Compound  Case  Functional  Remark  Minimum adsorbate–surface H–Mo distance [Å]  max. C-Si bond length (adsorbate) [Å]  Si–H bond length in the adsorbate [Å]
SiH(CH3)3 adsorbed on Mo(110) precovered with 2.3 (Cp) per nm²  1.75 nm² cell  rev-vdW-DF2  an adsorbed state may be short-lived  2.02  1.88  1.55